{"compound": "La3AuGa3", "space_group": "C2/m", "method": "r²SCAN", "ΔHf [eV/atom]": -0.76}
{"compound": "SrB2O4", "space_group": "Pbcn, #60", "method": "r²SCAN", "ΔHf [eV/atom]": -2.92}
{"compound": "W2CrSe4S2", "space_group": "Pc, #7", "method": "r²SCAN+rVV10", "ΔHf [eV/atom]": -0.63}
{"compound": "AlMn5", "space_group": "Cmmm, #65", "method": "r²SCAN", "ΔHf [eV/atom]": -0.11}
{"compound": "V2YB6", "space_group": "P6/mmm, #191", "method": "r²SCAN", "ΔHf [eV/atom]": -0.61}
{"compound": "C15H9BrCrO3", "space_group": "P-1", "method": "r²SCAN+rVV10", "ΔHf [eV/atom]": -0.16}
{"compound": "Al2In4Sr3", "space_group": "C2/m, #12", "method": "r²SCAN", "ΔHf [eV/atom]": -0.47}
{"compound": "Rb3GaF6", "space_group": "P21/c", "method": "r²SCAN", "ΔHf [eV/atom]": -3.04}
{"compound": "ZnAg2Pd3", "space_group": "Cmmm, #65", "method": "r²SCAN", "ΔHf [eV/atom]": -0.26}
{"compound": "Zn10LaSr", "space_group": "Pmmm, #47", "method": "r²SCAN", "ΔHf [eV/atom]": -0.29}
{"compound": "Sn3Mn3Te2O16", "space_group": "Cm, #8", "method": "r²SCAN+U", "ΔHf [eV/atom]": -1.61}
{"compound": "Sn2AgCaS4", "space_group": "P2/m, #10", "method": "r²SCAN", "ΔHf [eV/atom]": -0.83}